DFT results

Y2RuAl [P4/mmm] by DFT-r2SCAN => volume 21.7 Å³/atom
Zn$_6$MgSe$_7$ [R3m] by r²SCANh => calculated band gap 2.55 eV
Ni$_2$PtFe$_3$ [Cmmm] by MS1 (remark: doubtful: it includes the strain energy of another functional's geometry) => formation energy -0.20 eV/atom
La4NiIn3 [Pmm2] by DFT-r2SCAN => formation energy -0.48 eV/atom
GaB$_2$AlN$_3$As [Pm] by DFT-HSE06 => calculated band gap 0.90 eV
PdWHf$_2$ [P4/mmm] by rev-vdW-DF2 => density of states within about 0.2 eV of the Fermi level 0.664 states/eV per atom, mean Fermi velocity 4.554 10⁵ m/s
Mo$_2$Ta$_3$Nb$_4$ [P$\bar{3}$m1] by DFT (LDA) (remark: doubtful) => density of states within about 0.2 eV of the Fermi level 1.036 states/eV per atom
Au$_2$YGe$_2$ [I4/mmm] by DFT-PBEsol => elastic constant C33 162.2 GPa, elastic constant C44 36.75 GPa, Poisson's ratio (Hill average) 0.383, longitudinal speed of sound in a polycrystal 3.678 km/s, transverse speed of sound in a polycrystal 1.601 km/s, elastic Debye temperature 200.5 K
Nb$_2$KCsO$_6$ [R3m] by DFT-HSE06 => mean electron effective mass 1.51 m_e
Al$_3$P$_2$Sb [I$\bar{4}$m2] by DFT-r2SCAN => volume 23.2 Å³/atom
YSbO$_2$F$_2$ [P$\bar{4}$m2] by mBJ => calculated band gap 2.04 eV
PtPd [R$\bar{3}$m] by DFT-r2SCAN => density of states within about 0.2 eV of the Fermi level 1.852 states/eV per atom, mean Fermi velocity 3.394 10⁵ m/s